First-principles data

Compound, Case, Functional, Remark, Result
(100) germanium with a 2×1 dimer reconstruction and every dimer atom singly H-terminated, "etch step (*Ge)2(*GeH)Ge(OH) + H2O(g) + NH3(g) → (*Ge)2Ge(OH)2 + *GeH2 + NH3(g) (H2O breaking the Ge-Ge dimer bond, with NH3 as the proton's relay), supercell cross-section 1.28 nm²", RPBE//r2SCAN+rVV10, not checked against measurements; other bonds change too, E(separated products) − E(separated reactants) 0.33 eV; ΔE_rxn from isolated reactants to adsorbed products (before desorption) 0.13 eV; energy required to desorb the volatile reaction product 0.20 eV
H-terminated Si(110) (one H per surface Si atom), "etch step (*Si)(*SiH)SiF2 + F2(g) → (*Si)SiF3 + *SiHF (F2 breaking the Si-Si chain bond; once the site has reacted with 1 HF), supercell cross-section 1.25 nm²", HSE06-D3(BJ)//r2SCAN+rVV10 with a CCSD(T) cluster correction, not checked against measurements; the molecule's second half may instead land elsewhere or escape, ΔE (separated reactants → product) -7.66 eV
"Cl atom transfer from adsorbed SiCl2 to the Si-terminated Mo5Si3(110) surface, leaving SiCl*", -, optB88-vdW//rev-vdW-DF2, not checked against measurements, reaction energy at infinite separation of the adsorbed species -0.30 eV
reaction cyclo[C(CHC)CCHCHCH]* → cyclo[CCCHCHCH]* + CHC* on Al-terminated Ni2Al3(10-11), -, rev-vdW-DF2, not checked against measurements, reaction energy at infinite separation of the adsorbed species 0.14 eV
the reaction AlH2(hfac)* → AlH2* + hfac* on Al/Cu-terminated η2-CuAl(001) (axes b < c < a), hfac: hexafluoroacetylacetonate, optB88-vdW//rev-vdW-DF2, this method puts whole depositions too far uphill, reaction energy at infinite separation of the adsorbed species 0.78 eV
the reaction Al(N(CH3)2)2(CH3)* → Al(N(CH3)2)(CH3)* + N(CH3)2* on Al-terminated Al3Ti(110) precovered with 8.6 C per nm², 1.4 nm² cell, optB88-vdW//rev-vdW-DF2, this method puts whole depositions too far uphill; the surface itself rearranges; the layer rearranges into a lower form than its reference; the layer has a lower arrangement that the search missed; may include a further rebuilding of the surface, reaction energy at infinite separation of the adsorbed species 0.07 eV
reaction Si3H8* → SiH3SiH2* + SiH3* on Ru/Si-terminated CsCl-type RuSi(110) precovered with 7.2 Cl per nm², cell cross-section 0.97 nm^2, RPBE//rev-vdW-DF2, "not checked against measurements; the surface itself rearranges; the layer rearranges into a higher form than its reference, and a lower one may exist; it may split as it lands; an adsorbate has partly split", reaction energy at infinite separation of the adsorbed species 0.42 eV
α-AlF3(01-12) at its fivefold site, "ligand transfer F* + Al(C2H5)3 → C2H5* + AlF(C2H5)2, which hands C2H5 to a top Al atom (originally bonded to 5 F), 1.92 nm² cell", rev-vdW-DF2//r2SCAN+rVV10, not checked against measurements; the product has a lower form, "E_rxn, isolated reactants to isolated products 0.94 eV; energy of the desorbed gaseous product relative to its adsorbed state 2.05 eV"
porous carbon-doped oxide (SiCOH) with a methyl-to-silicon ratio of 2:3 (Si27C18O45H54 supercell), "reaction Si-CH3 + H2S → Si-SH + CH4 of one molecule with one Si-CH3 bond, avg. over 3 typical bond sites", rev-vdW-DF2 on r2SCAN+rVV10 geometries, the same calculation in r2SCAN+rVV10 missed its lab check on reaction energies; the glass is a bond-switching model, "reaction energy (relative to the gas-phase molecule and pristine glass, by-product in the gas phase, negative if exothermic) -0.60 eV"
the reaction cyclo[C(CH2O)CHCHCHCH]* + O* → cyclo[C(CHO)CHCHCHCH]* + OH* on Ir(100), -, optB88-vdW//rev-vdW-DF2, not checked against measurements, reaction energy at infinite separation of the adsorbed species -0.03 eV
the reaction RuO4* → RuO3* + O* on Al/Ru-terminated RuAl(110), -, rev-vdW-DF2, this method puts whole depositions too far uphill, reaction energy at infinite separation of the adsorbed species -0.13 eV
the reaction Si2H6* → 2 SiH3* on Rh(111) precovered with 1.3 hfac per nm², "1.57 nm² cell, hfac: hexafluoroacetylacetonate", RPBE//rev-vdW-DF2, not checked against measurements; it may split as it lands, reaction energy at infinite separation of the adsorbed species -3.47 eV
"Al(111) surface, no adsorbates or surface termination groups", "reaction O2 → O* + O* (dissociative adsorption), periodic surface cell, 1.10 nm²", r2SCAN+rVV10, not checked against measurements, "reaction energy ΔE, separated reactants → product -8.74 eV; energy of reaction from isolated reactants to product, at the best site identified -9.47 eV"
α-cristobalite SiO2(101) with a single-silanol density of 4.9 nm⁻², "reaction O-SiH2(NEt2)* + N2H4 → O-SiH2(NHNH2)* + HNEt2 (co-reactant's ligand exchange; following O-H* + SiH2(NEt2)2 → O-SiH2(NEt2)* + HNEt2; the grafted Si is bonded to one O of the surface), slab area 1.63 nm² per cell", HSE06-D3(BJ)//r2SCAN+rVV10, not checked against measurements; the by-product is still bonded, E(adsorbed products before desorption) − E(separated reactants) -0.11 eV; energy change on desorption of the product molecule (adsorbed → gas) 0.21 eV
the reaction HCN* → CH* + N* on Al/Sc-terminated Al3Sc(111) precovered with 12.1 N per nm², 1.16 nm² cell, r2SCAN+rVV10//rev-vdW-DF2, "not checked against measurements; the surface itself rearranges; the layer rearranges into a higher form than its reference, and a lower one may exist; the layer rearranges into a lower form than its reference; the layer has a lower arrangement that the search missed; may include a further rebuilding of the surface", reaction energy at infinite separation of the adsorbed species -1.73 eV
reaction HfCpCl* → HfCl* + (Cp)* on Hf/N-terminated HfN(100), -, optB88-vdW//rev-vdW-DF2, this method puts whole depositions too far uphill, reaction energy at infinite separation of the adsorbed species 1.18 eV
amorphous Zn2SiO4, "reaction Si-O + NH3 → Si-NH2 + H-O of one molecule with one Si-O bond, mean over 3 typical bonds", r2SCAN+rVV10, this method missed its lab check on reaction energies; a learned potential made the glass; the search is unsure in glasses with a metal; at some sites the attacked bond doesn't fully break, "ΔE_rxn (vs. free molecule + empty glass, negative = favourable) 1.28 eV"
P(CH3)2* → PCH3* + CH3* on the Al/Cu-terminated θ-CuAl2(101) surface, -, rev-vdW-DF2, not checked against measurements, reaction energy at infinite separation of the adsorbed species 0.09 eV
the reaction Al(CH3CH(CH2)CH3)(CH2CHCH2)* → Al(CH3CH(CH2)CH3)* + CH2CHCH2* on Al-terminated NiAl(100), -, r2SCAN+rVV10//rev-vdW-DF2, this method puts whole depositions too far uphill, reaction energy at infinite separation of the adsorbed species -0.75 eV
Ta(CH3)3(NH)Cl2* + H* → Ta(CH3)2(NH)Cl2* + CH4* on the N-terminated ε-TaN(10-11) surface, -, RPBE//rev-vdW-DF2, this method puts whole depositions too far uphill, reaction energy at infinite separation of the adsorbed species -1.19 eV
surface reaction Al(CH3)I2* → AlI2* + CH3* over Al-terminated D0_23-ZrAl3(110), -, optB88-vdW//rev-vdW-DF2, this method puts whole depositions too far uphill, reaction energy at infinite separation of the adsorbed species 0.01 eV
"GaF3(01-12), fivefold site", "ligand transfer F* + SiCl4 → Cl* + SiFCl3, which hands Cl to a top Ga atom (originally bonded to 5 F; already with 1 Cl in place of as many F), 2.01 nm^2 surface supercell", r2SCAN+rVV10, not checked against measurements; other bonds change too, "energy of reaction from the isolated reactants to the adsorbed products, without desorption -1.27 eV"
"fluorinated (010)-oriented beta-phase Ga2O3, fluorine areal density 11.6×10¹⁴ cm⁻²", "ligand transfer F* + SiBr(CH3)3 → Br* + SiF(CH3)3, which hands Br to a top Ga atom (originally bonded to 3 F and 2 O), 1.37 nm^2 surface supercell", ωB97M-V//r2SCAN+rVV10, "not checked against measurements; the ligand ends on another atom; the surface is metastable, as it has a lower form", "E_rxn, isolated reactants to isolated products -0.92 eV; energy of the desorbed gaseous product relative to its adsorbed state 0.56 eV"
reaction Mo(NH2)Cp2* + H* → Mo(NH2)(Cp)* + CpH* on Mo/N-terminated β-Mo2N(001), -, RPBE//rev-vdW-DF2, "this method puts whole depositions too far uphill; an adsorbate's ring lies on the surface, and has nearly left its metal", reaction energy at infinite separation of the adsorbed species -0.96 eV
reaction Co(tmeda)* → Co(CH3N(CH3)CH2CHN(CH3)CH3)* + H* on Co/Si-terminated CoSi2(110), tmeda: tetramethylethylenediamine, r2SCAN+rVV10//rev-vdW-DF2, this method puts whole depositions too far uphill, reaction energy at infinite separation of the adsorbed species -0.47 eV
fluorinated (-111)-oriented slab of monoclinic HfO2 with 18.3 × 10¹⁴ fluorine atoms per cm², "etch step *HfF4 + *O + HF(g) + H2O(g) → *HfF4-F + *O-H + H2O(g) (HF splitting its H-F bond over HfF4 and O, with H2O as the proton's relay), initial bond lengths at one Hf site: Hf–O 1.96, 1.98, 2.22 Å, Hf–F 2.01, 2.05, 2.14, 2.34 Å, cell area 1.31 nm²", HSE06-D3(BJ)//r2SCAN+rVV10, "not checked against measurements; an adsorbed atom ends beneath the surface; other bonds change too; the surface is metastable, as it has a lower form", "ΔE (separated reactants → separated products, best site) -0.08 eV"
the reaction CH3CHCH2* → CH3CCH2* + H* on Si/Ti-terminated Ti5Si3(0001), -, rev-vdW-DF2, not checked against measurements; the program warned about an electronic state, reaction energy at infinite separation of the adsorbed species -1.23 eV
bare (101) face of anatase-phase TiO2, "reaction ZnEt* → Zn* + Et* (further dissociation; following ZnEt2 → ZnEt* + Et*; the grafted Zn is bonded to two O of the surface), periodic surface cell, 1.16 nm²", RPBE//r2SCAN+rVV10, not checked against measurements, "reaction energy, E(products) − E(reactants) 1.76 eV; ΔE to the best-site product found 1.56 eV"
organosilicate glass (SiCOH) with one methyl group to three Si (modelled as Si30C10O55H30), "reaction Si-O + CH3OH → Si-OCH3 + H-O of one molecule with one Si-O bond, at one 1.64 Å bond picked as typical, with the attacked Si bonded to 3 O and 1 C, and the leaving O to 2 Si at an angle of 132° to the bond", rev-vdW-DF2 on r2SCAN+rVV10 geometries, the same calculation in r2SCAN+rVV10 missed its lab check on reaction energies; the glass is a bond-switching model, "ΔE_rxn (vs. free molecule + empty glass, negative = favourable) 0.20 eV"
elementary step SiI2* → SiI* + I* on the Si-terminated (210) surface of HfSi (cell with b < c < a), -, optB88-vdW//rev-vdW-DF2, not checked against measurements, reaction energy at infinite separation of the adsorbed species -0.12 eV
the reaction MoF6* + BH2* → MoF5* + BH2F* on Mo(111), -, r2SCAN+rVV10//rev-vdW-DF2, this method puts whole depositions too far uphill, reaction energy at infinite separation of the adsorbed species -1.81 eV
CH3OH* dissociation to CH2OH* and H* on C54-phase TiSi2(131) with mixed Si/Ti termination (indexed with a < b < c), -, r2SCAN+rVV10//rev-vdW-DF2, not checked against measurements, reaction energy at infinite separation of the adsorbed species 0.37 eV